Computed values

formula & case & method & remark & result \\
\hline
the reaction N2O* → NO* + N* on Mo(110) precovered with 2.3 (Cp) per nm² & 1.75 nm² cell & optB88-vdW//rev-vdW-DF2 & the same calculation in rev-vdW-DF2 missed its lab check on clean surfaces' barriers & reverse barrier height, E_b,rev, from products at infinite separation on the surface 2.42 eV; TS energy vs. gas-phase reactant -2.90 eV \\
rock-salt MgO with 2 Sc for Mg and 2 Li for Mg in 16 formula units & lowest arrangement found, stress-free, space group C2/m & HSE06 on r²SCAN+rVV10 geometries & not checked against measurements & calculated band gap 6.44 eV \\
Ta(N(CH3)2)2 adsorbed on Al-terminated Al3Ta(110) precovered with 17.2 Al per nm² & 1.4 nm² cell & RPBE//rev-vdW-DF2 & the same calculation in rev-vdW-DF2 missed its lab check on clean surfaces & formation energy relative to Ta(s), CH4(g), NH3(g) and H2(g) 4.82 eV; change in adsorbate binding energy from the clean surface (positive = weakened, negative = strengthened) 0.13 eV \\
HCOOH* → CHOH* + O* on Ru(0001) already carrying 5.9 × 10¹⁴ CH3/cm² & 1.02 nm² cell & RPBE//rev-vdW-DF2 & any barrier to entering the layer is left out & TS energy vs. gas-phase reactant 1.22 eV \\